compound; space group; case; method; remark; result; experiment
FeCo2Pd3; Cm; -; PBEsol; -; "lattice constant a 4.623 Å; lattice constant b 2.660 Å; lattice constant c 12.61 Å; density 10.56 g/cm³; mean distance to the nearest neighbour 2.492 Å; mean distance from Pd to its 12 nearest neighbours 2.668 Å"; -
Cd4ZnS5; R3m; (11-20) surface, 6.1 Å film; HSE06; -; electron affinity 3.68 eV; -
trigonal NbMo2CrN4 (niobium molybdenum chromium nitride); P3m1; F_N defect (next to 6 Mo), 1 in every 16 substituted; HSE06; doubtful: the cells may differ in a second way, such as a distortion that only some of them made, so their differences needn't come from the stated change; density of states within about 0.4 eV of the Fermi level 0.372 states/eV per atom; -
Ca2CdAsSb; Cmc21; (100) surface, 6.6 Å film; HSE06; -; calculated band gap 0.76 eV; -
tetragonal Ba-In-Bi compound BaIn3Bi; I4mm; (100) slab, t_film = 4.9 Å; LDA; doubtful: the cells may differ in a second way, such as a distortion that only some of them made, so their differences needn't come from the stated change; work function 3.63 eV; -
hexagonal Ba-Sr-Ag compound BaSr2Ag6; P6/mmm; (10-10) slab, t_film = 7.1 Å; HSE06; doubtful: it includes the strain energy of another functional's geometry; surface energy 0.63 J/m²; -
BaSe3; Pc; Bi substituting for Se (site 3 of 3), 1 in 24; r²SCAN; -; substitution energy 1.07 eV; -
tetragonal Sr-Mg-Pt-Sn compound SrMgPt2Sn; I-4m2; neutral V_Pt defect, 25-atom simulation cell, with respect to the elemental phases; PET-OMat-S (machine-learned potential); -; formation energy 2.01 eV; -
hexagonal Nb; P63/mmc; (10-10) slab, t_film = 14.1 Å; r2SCAN+rVV10; -; work function 4.07 eV; Nb (bcc, Im-3m): work function = 4.3 eV
rhombohedral SnS2 (tin sulfide); R-3m; Rh_Sn defect (site 2 of 2), 1 in every 12 substituted; TM; -; "net spin moment of the cell 1 μB; largest spin moment on one atom 0.160 μB"; -
Nb-Pt compound NbPt3; -; (100) thin film, ~9 Å thick, outermost Pt replaced by Au; r²SCAN; -; work function 5.06 eV; -
ordered LaSe0.5S0.5Te2; -; nanosheet; r2SCAN+SOC; -; density of states within about 0.4 eV of the Fermi level 0.176 states/eV per atom; -